compound  case  theory  remark  result
amorphous phase of InGaZnO4 (3 K/ps quench)  O atom (neighbours Ga at 1.80 Å (which has 3 O), Ga at 1.83 Å (4 O), Zn at 2.01 Å (4 O); 2.52 Å from the defect) at an O vacancy (charge +1; the missing O was bonded to 3 Ga; nearest metals Ga at 1.9 Å, Ga at 1.9 Å, Ga at 2.2 Å, Ga at 2.9 Å and Zn at 3.4 Å)  LAK on r²SCAN geometries  not checked against measurements; a learned potential made the glass; this form is never the stable one in HSE06  isotropic hyperfine interaction constant of the ¹⁷O nucleus -47.4 MHz; ¹⁷O hyperfine tensor eigenvalue closest to zero -34.3 MHz; intermediate-magnitude principal component of the oxygen-17 hyperfine interaction -34.9 MHz; largest-magnitude principal value of the ¹⁷O hyperfine tensor -73.0 MHz
dehydrated amorphous SiO2 with strained, exposed Si sites and 1.4 free OH/nm²  C atom (bonded to 3 H and Si; one of 3 alike) of intact adsorbed SiMe3(NEt2), adsorption density 0.69 nm⁻²  PBEsol ΔSCF on r²SCAN+rVV10 geometries  not checked against measurements; one small patch, and a learned potential made the glass; the surface is metastable, as it has a lower form  core-level C 1s binding-energy shift (relative to C bonded to 3 H and Si in gaseous SiMe3(NEt2)) 0.85 eV